First-principles data

Calculations on Al(CH3)3 on a clean InP(110) slab (molecular adsorption, coverage 0.68 nm⁻²) with r2SCAN+rVV10 yield a q$_{ads}$ (Bader, net) of 0.09 e and an E$_{vac}$(after adsorption) − E$_{vac}$(before adsorption) of 0.01 eV. With DD-r2SCAN, we obtain for a N–F defect pair ($\mathrm{N_{O}}$–$\mathrm{F_{O}}$) in o-hafnium dioxide (Pca2$_1$) (most favourable atomic arrangement for each defect charge) (remark: its two charges lie on unlike sites or axes; not checked against measurements) a transition level ε(+/0) measured from the VBM of 2.26 eV, a pressure coefficient of ε(+1/0) − E$_V$ of 0 meV/GPa and a d[E$_C$ − ε(+1/0)]/dP of 12 meV/GPa.